crystal	space group	method	result
Mg2Pd2Sn	Immm	r²SCAN	reflection dip wavelength λ_dip 410 nm; reflectivity at the dip wavelength 48 %
tetragonal TaPd6Ga	No. 123	r²SCAN	Re(ε) at 633 nm 5.1; imaginary part of the dielectric constant at a wavelength of 633 nm 35